| Formula | System | Functional | Remark | Thermodynamic threshold energy at 0 K [eV] |
|---|---|---|---|---|
| the gas-phase ion-pair formation e⁻ + Hf(EtCp)(NMe2) → Hf(EtCp)⁺ + NMe2⁻ + e⁻ | - | PBE0-D3(BJ)//ωB97X-D3(BJ) | not checked against measurements; a ground state's spin is unsure | 9.13 |
| the gas-phase dissociative electron attachment e⁻ + RuClBr2 → RuClBr + Br⁻ | - | CCSD(T)//ωB97X-D3(BJ) | not checked against measurements | -1.35 |
| the gas-phase dissociative electron attachment e⁻ + CF3CH2OH → OCH2CF3 + H⁻ | parent molecule: 2,2,2-trifluoroethanol | PBE0-D3(BJ)//ωB97X-D3(BJ) | not checked against measurements | 3.73 |
| gas-phase dissociative ionization e⁻ + RhCp(CO)(OH2) → Rh(CO)(OH2) + Cp⁺ + 2 e⁻ | - | B2GP-PLYP-D3(BJ)//ωB97X-D3(BJ) | not checked against measurements | 11.22 |
| the gas-phase dissociative ionization e⁻ + TiF4(PH3) → TiF4⁺ + PH3 + 2 e⁻ | - | B2GP-PLYP-D3(BJ)//ωB97X-D3(BJ) | not checked against measurements | 14.67 |
| the gas-phase dissociative electron attachment e⁻ + HfCp2H2 → HfCpH2 + Cp⁻ | - | ωB97M-V//ωB97X-D3(BJ) | not checked against measurements | 3.13 |
| the gas-phase dissociative ionization e⁻ + WCl4(NH2) → WCl4⁺ + NH2 + 2 e⁻ | - | r2SCAN-D4//ωB97X-D3(BJ) | not checked against measurements | 11.07 |
| the gas-phase ion-pair formation e⁻ + TiCl2(OH)2 → TiCl2(OH)⁺ + OH⁻ + e⁻ | - | CCSD(T)//ωB97X-D3(BJ) | not checked against measurements; some of this molecule's thresholds have a large triples correction | 11.18 |
| dissociative ionization of gaseous AlCl3(NH3) by electron impact to give AlCl3 + NH3⁺ + 2 e⁻ | - | CCSD(T)//ωB97X-D3(BJ) | not checked against measurements | 11.71 |
| the gas-phase dissociative ionization e⁻ + Si(NMe2)3(NEtMe) → Si(NMe2)3 + NEtMe⁺ (rearranged) + 2 e⁻ | - | B2GP-PLYP-D3(BJ)//ωB97X-D3(BJ) | not checked against measurements | 9.37 |
| gas-phase dissociative electron attachment e⁻ + SnF4(NMe3) → SnF3(NMe3)⁻ (as loosely held pieces) + F | - | r2SCAN-D4//ωB97X-D3(BJ) | not checked against measurements | 1.71 |
| gas-phase electron-impact dissociative ionization e + MoO2(OH)2 → MoO(OH)2⁺ + O + 2e | - | r2SCAN-D4//ωB97X-D3(BJ) | not checked against measurements | 14.62 |
| gas-phase dissociative ionization e⁻ + HfCl3(OtBu) → HfCl3 + OtBu⁺ (rearranged) + 2 e⁻ | - | r2SCAN-D4//ωB97X-D3(BJ) | not checked against measurements | 11.29 |
| gas-phase DEA reaction MoF2(OH) + e⁻ → MoF(OH) + F⁻ | - | r2SCAN-D4//ωB97X-D3(BJ) | not checked against measurements | 2.25 |
| gas-phase ion-pair formation e⁻ + InHMeCl → InMeCl⁺ + H⁻ + e⁻ | - | ωB97M-V//ωB97X-D3(BJ) | not checked against measurements | 9.09 |
| the gas-phase ion-pair formation e⁻ + IrF3Cl → IrF3⁺ + Cl⁻ + e⁻ | - | PBE0-D3(BJ)//ωB97X-D3(BJ) | not checked against measurements; includes a large, rough spin-orbit shift; a ground state's spin is unsure | 10.23 |
| electron-induced fragmentation of a free Zn(NH2) molecule into a singly charged zinc cation, neutral NH2 and 2 outgoing electrons | - | r2SCAN-D4//ωB97X-D3(BJ) | not checked against measurements | 10.55 |
| gas-phase dissociative ionization e⁻ + pyridazine → C4H3N2⁺ (SMILES [c]1ccnnc1) + H + 2 e⁻ | - | CCSD(T)//ωB97X-D3(BJ) | - | 13.18 |
| polar dissociation of an isolated SiBrI2 molecule to SiI2⁺ and Br⁻ by electron impact | - | B2GP-PLYP-D3(BJ)//ωB97X-D3(BJ) | not checked against measurements | 7.66 |
| gas-phase dissociative ionization e⁻ + Se(OEt)2 → Se(OEt) + OEt⁺ (rearranged) + 2 e⁻ | - | B2GP-PLYP-D3(BJ)//ωB97X-D3(BJ) | not checked against measurements | 8.68 |
| the gas-phase dissociative electron attachment e⁻ + SiBrI → SiBr⁻ + I | - | ωB97M-V//ωB97X-D3(BJ) | not checked against measurements | 1.64 |
| electron-induced dipolar dissociation of gaseous S(OH)2 into S(OH)⁺ and OH⁻ | - | ωB97M-V//ωB97X-D3(BJ) | not checked against measurements | 10.89 |
| gas-phase dissociative ionization e⁻ + ZnMe(hmds) → Zn(hmds)⁺ + CH3 + 2 e⁻ | hmds: bis(trimethylsilyl)amido | r2SCAN-D4//ωB97X-D3(BJ) | not checked against measurements | 10.36 |
| gas-phase dissociative electron attachment e⁻ + Si(OMe)2(OEt) → Si(OMe)(OEt) + OCH3⁻ | - | ωB97M-V//ωB97X-D3(BJ) | not checked against measurements | 1.15 |